{"formula": "Br2 Cl2 Hg1 K2", "sg": "C2/m", "xc": "PBEsol", "remark": "doubtful: the cell and its end members may not have kept one structure", "energy of mixing from K2HgCl4 and K2HgBr4 in the C2/m structure [meV/atom]": 2.185}